r2SCAN+rVV10 gives the reaction Si-H* + GaMe3 → Si-GaMe2* + CH4 (ligand exchange on a hydrogen-ended surface) on Si(111) with each surface Si atom capped by one hydrogen atom (in-plane supercell area of 1.15 nm²) (remark: its k-points omit Γ, so the gap may be too wide) a vacuum-aligned highest occupied eigenvalue of the initial slab of -5.05 eV, a slab LUMO energy relative to vacuum before the reaction step of -3.62 eV and a slab HOMO energy vs. vacuum after reaction (any gas-phase product removed) of -4.81 eV.
r2SCAN+rVV10 gives the reaction O-SiH(NMe2)2* + NH2 → O-SiH(NMe2)(NMeCH2)* + NH3 (hydrogen abstraction by a radical; following O-H* + SiH(NMe2)3 → O-SiH(NMe2)2* + HNMe2; the grafted Si is bonded to one O of the surface) on hydroxylated α-cristobalite SiO2(101) (single silanols, 4.9 OH/nm²) (in-plane supercell area of 1.63 nm²) a slab HOMO energy vs. vacuum after reaction (any gas-phase product removed) of -3.66 eV, a slab LUMO energy relative to vacuum after the reaction step (any gaseous product removed) of -1.32 eV and a shift in the cell's dipole toward the vacuum after the step and purge of any gaseous product, referenced to the pre-step surface of -0.21 e Å.
r2SCAN+rVV10 gives the etch step (*NH)2(*O)Si(OH) + HF(g) + H2O(g) → (*NH)(*O)SiF(OH) + *NH2 + H2O(g) (HF breaking the Si-N back bond, with H2O as the proton's relay) on amorphous Si2N2O with 1.7 NH2, 3.4 OH and 3.4 NH per nm² (at the Si that starts bonded to O at 1.62, O at 1.66, N at 1.70 and N at 1.73 Å, whose 1.73 Å bond breaks, 1.18 nm² cell) (remark: one patch of a glass that a learned potential made; one site of one small amorphous model; the surface is metastable, as it has a lower form) a pre-reaction highest occupied energy level of the slab with respect to vacuum of -5.58 eV and a lowest unoccupied level of the slab relative to the vacuum level before reaction of -1.15 eV.
r2SCAN+rVV10 gives an inhibitor layer of pivalic acid (bound by tBuCOOH + NH2* → C5H9O2* + NH3) on amorphous Si3N4 surface with 4.3 NH2 nm⁻² and 4.3 NH nm⁻² (1.16 nm² supercell, coverage of 0.9 molecules/nm²) (remark: one patch of a glass that a learned potential made; the slab has a lower form) a highest occupied state of the slab referenced to the vacuum level of -4.62 eV and a lowest unoccupied level of the slab relative to vacuum of -0.74 eV.